First-principles data

Ta8Os3B6 [Cmmm] by PBE -> formation energy -0.62 eV atom⁻¹
cesium monoantimonide (CsSb) [P2_12_12_1] by r2SCAN+D3 -> formation energy -0.61 eV atom⁻¹
HgTiO3 [R-3c] by PBE -> formation energy -1.84 eV atom⁻¹
lead zinc tungstate (Pb2ZnWO6) [R-3] by r²SCAN -> formation energy -1.78 eV atom⁻¹
Mg3Be4Ti2N6 [I4/mmm] by r²SCAN -> formation energy -1.05 eV atom⁻¹
Fe3Ni [P4/mmm] by r²SCAN -> formation energy -0.02 eV atom⁻¹
Sr4Mn4O11 [Cm] by r2SCAN+U -> formation energy -2.52 eV atom⁻¹
titanium beryllide (TiBe12) [I4/mmm] by r2SCAN+rVV10 -> formation energy -0.16 eV atom⁻¹
Li3Ni4O8 [C2/m] by r2SCAN+U -> formation energy -1.36 eV atom⁻¹
BaSn(SO4)2 [P1], spin polarisation off by PBE -> formation energy -1.78 eV atom⁻¹
lead tetrafluoride (PbF4) [P6_222] by r²SCAN -> formation energy -1.98 eV atom⁻¹ [expt.: PbF4 (I4/mmm): formation enthalpy = -225.1 kcal/mol (single crystal, 298 K)]
ThSn2Se4 [I-42d] by r2SCAN+rVV10 -> formation energy -1.04 eV atom⁻¹
Li3VS4 [P-43m] by r²SCAN -> formation energy -1.26 eV atom⁻¹
CeYb4O5 [I4/m] by r²SCAN -> formation energy -3.13 eV atom⁻¹
Li5Cu2O4(O2)2 [Amm2] by PBE -> formation energy -1.13 eV atom⁻¹
La2Ac2Ti3O12 [R-3] by r²SCAN -> formation energy -3.64 eV atom⁻¹